Q: What does r²SCAN give for an O atom (bonded to 1 In and 1 Ga; to 1 In and 2 Ga without the defect; 2.62 Å from the defect) at an O vacancy (charge +2; the missing O was bonded to 2 In and 1 Ga; nearest metals In at 2.6 Å, In at 2.6 Å, Zn at 2.8 Å, In at 2.9 Å and Ga at 3.1 Å) in amorphous phase of InGaZnO4 (270 K/ps quench) (remark: not checked against measurements; a learned potential made the glass; without the cell's charged background, about 0.2 eV higher per unit of positive charge; with the core hole its sign may differ)?
A: The initial-state ΔBE(O 1s) vs. the O mean in the defect-free film is -0.35 eV and the change in the atom's initial-state O 1s binding energy on introducing the defect is -0.28 eV.